Calculations on spinel Ni2GeO4 with mBEEF (remark: doubtful: it includes the strain energy of another functional's geometry) yield an enthalpy of formation of -1.6 eV/atom.